At the r2SCAN-D4//ωB97X-D3(BJ) level, the gas-phase ion-pair formation e⁻ + SiCl3(NHtBu) → SiCl3⁻ + NHtBu⁺ (rearranged) + e⁻ (remark: not checked against measurements) shows a thermochemical reaction threshold ΔE(0 K) of 6.47 eV.

According to HSE06 on r2SCAN geometries, an O atom (bonded to 3 In and 1 Zn; 2.84 Å from the defect) at an O vacancy holding two H (charge 0; as two H on metals; the missing O was bonded to 3 In and 1 Ga; nearest metals Ga at 1.8 Å, In at 2.3 Å, In at 2.7 Å, In at 2.7 Å and In at 3.4 Å) in amorphous multicomponent oxide with In, Ga and Zn cations in a mole ratio of 3:1:1 (remark: such values missed their lab check; a learned potential made the glass; the sign means little, as η is near 1) has a C_Q(¹⁷O) of 2.09 MHz.

According to rev-vdW-DF2, a single Ta dopant replacing a host atom 1.8 Å under the Ir(100) surface (remark: the real surface reconstructs, unlike this one) has a Ta z-coordinate relative to the top atoms of the clean slab (positive towards vacuum) of -1.75 angstrom, a Ta displacement from the ideal lattice site of 0.08 angstrom, a distance between Ta and the closest Ir atom of 2.63 angstrom, a net charge on tantalum (Bader partitioning) of 1.59 e and a largest atomic displacement in the host lattice of 0.04 angstrom.

At the harmonic transition-state theory on optB88-vdW//rev-vdW-DF2 level, the reaction Ta(CH3)3Cl2* + Al(CH3)2Cl* → Ta(CH3)3Cl* + Al(CH3)2Cl2* on Al-terminated Al3Ta(110) (remark: the same calculation in rev-vdW-DF2 missed its lab check on barriers; an adsorbed state has a lower form, perhaps behind a barrier; only an estimate, as no saddle converged; further bonds break past the saddle) shows a log10 of the forward rate constant in site⁻¹ s⁻¹ at 200 °C and unit coverages of 2.6, a log10 of the forward rate constant in site⁻¹ s⁻¹ at 300 °C and unit coverages of 4.4 and a log10 of the forward rate constant in site⁻¹ s⁻¹ at 400 °C and unit coverages of 5.7.

At the PBEsol at r2SCAN's lattice level, B substituting for Mg next to Na substituting for Mg (B$_\text{Mg}$–Na$_\text{Mg}$) in B1 MgO (charge 0, Cs symmetry, local vibrational mode: the 2nd highest of 4) (remark: its lab check passed, but had no case like this) shows a mode frequency (harmonic) of 1084 cm^-1.

At the ωB97M(2)//ωB97M-V level, the gas-phase reaction AsH2Br → AsH + HBr (remark: not checked against measurements; the products need a change of spin) shows an enthalpy of activation at 298 K (one step) of 238.8 kJ/mol.

According to r2SCAN+rVV10, a 180° ferroelectric domain wall lying in the (21$\bar{3}$0) plane of wurtzite CdSe (IDB* wall with one kink per 2.5 unit cells, moving by kink propagation, -3% biaxial strain in the basal plane) (remark: not checked against measurements) has a domain wall energy of 154.5 mJ/m², an areal energy barrier for rigid domain-wall motion by one step of 78.0 mJ/m², an E$_c$ for barrierless motion of the whole domain wall (0 K) of 22 MV/cm and a domain-to-domain polarization change, ΔP of 108.8 μC/cm2.

At the HSE06 level, Te_Se in free-standing monolayer 2H-MoSe$_2$ (remark: a lower bound, as the guest's own compounds aren't counted; not checked against measurements) shows a ΔH$_f$(q = 0), Mo-rich, Te referenced to its elemental solid of -0.44 eV and a ΔH$_f$(q = 0), Se-rich, Te referenced to its elemental solid of 0.71 eV.

According to PBEsol on HSE06 geometries, B substituting for Si next to P substituting for Si (B$_\text{Si}$–P$_\text{Si}$) in β-Si$_3$N$_4$ (charge -1, spin 1/2, about C1 symmetry, nucleus: P with 4 N at 1.67 to 1.79 Å, part of the defect and with the most spin) (remark: this charge is never the stable one; the isotropic part lacks core polarization; in a test radical the isotropic part was over 25% off the all-electron value) has an isotropic ³¹P hyperfine coupling constant of 733 MHz and a dipolar ³¹P hyperfine coupling T (A∥ = A$_{iso}$ + 2T) of 102 MHz.

At the BEEF-vdW on rev-vdW-DF2 geometries level, an ordered monolayer of the alcohol C12H26O (R-OH → RO* + H*, R = dodecyl, H* on a surface anion) on pristine ($\bar{1}$11) facet of monoclinic-phase ZrO$_2$ (remark: not checked against measurements; a small difference, which magnifies errors; at one density or more, protons moved, so the layer isn't quite the equation's product) shows a reaction energy ΔE$_r$ per molecule inserted into the monolayer (from 2.25 to 4.51 molecules/nm², negative if downhill) of -1.1 eV.

At the LDA on r2SCAN geometries level, the hexagonal stacking inclusion, four layers thick, on (111) in GaP [#216] (two-interface total) (remark: not checked against measurements) shows a fault energy per unit area of 88.2 mJ/m².

According to transition-state theory on ωB97M-V//r2SCAN+rVV10, the reaction O-H* + SiMe3Cl → O-SiMe2Cl* + CH4 (first ligand exchange) on low-cristobalite SiO$_2$(101) with 4.9 single silanol groups per square nanometre (surface cell area 1.63 nm²) (remark: r2SCAN+rVV10 missed its lab check on barriers; a lower path may exist; other bonds change too) has a log10(rate/s⁻¹) per free site from the gas at 1 Torr, 100 °C of -18.9, a log10(rate/s⁻¹) per free site from the gas at 1 Torr, 200 °C of -14.8, a log10(rate/s⁻¹) per free site from the gas at 1 Torr, 300 °C of -12.1, a log10(rate/s⁻¹) per free site from the gas at 1 Torr, 400 °C of -10.2, a log₁₀ of the first-order rate constant for reaction from the adsorbed state, in s⁻¹, at 100 °C of -13.8 and a log₁₀ of the first-order rate constant for reaction from the adsorbed state, in s⁻¹, at 200 °C of -8.4.